1. V2MnSi6 in C222: r2SCAN bulk modulus 182 GPa
2. Ta6OsPt in Pm-3: r2SCAN bulk modulus 254 GPa
3. YbAgGe in P-62m: PBEsol bulk modulus 80 GPa
4. Zr3InC2 MAX phase: r2SCAN bulk modulus 147 GPa
5. Li2BaTa2O7 in I4/mmm: r2SCAN+rVV10 bulk modulus 121 GPa
6. Hf6Rh7Al16 in Fm-3m: r2SCAN bulk modulus 158 GPa
7. Sr8Cr7MoO32 in P1: r2SCAN bulk modulus 61 GPa
8. ordered HgSiSb1.5P0.5 in C2: r2SCAN+rVV10 bulk modulus 60 GPa
9. Zr3Pd4Bi4 in I-42m: r2SCAN bulk modulus 100 GPa
10. FeAsSe in P2_1/c: r2SCAN bulk modulus 132 GPa
11. TiMoC2 in R-3m: r2SCAN bulk modulus 310 GPa
12. Sr2GeO4 (strontium orthogermanate) in I4/mmm: r2SCAN+U bulk modulus 133 GPa